{"compound": "V2Sc2AsP3O16", "space_group": "Cm, No. 8", "system": "spins antiparallel between neighbouring (001) planes", "method": "r²SCAN0", "computed Eg (direct) [eV]": 4.752, "largest single-site spin moment (m_max) [μB]": 1.879}